DFT results

Task: estimate the r2SCAN+rVV10 result for a short-circuited ZrB2(0001)/Al0.75Sc0.25N(0001)/ZrB2(0001) capacitor with a wurtzite film and Zr-terminated electrodes (8 cation planes thick, ordered alloy with zigzag chains of the rarer cation, AlB2-type ZrB2 strained to fit the film, abrupt single-domain model, at the interface that the polarization points away from) (remark: not checked against measurements).
Answer: areal density of contacts from the film's Sc to the electrode's Zr 8.4 per nm², shortest length of contacts from the film's Sc to the electrode's Zr 3.06 Å and mean length of contacts from the film's Sc to the electrode's Zr 3.08 Å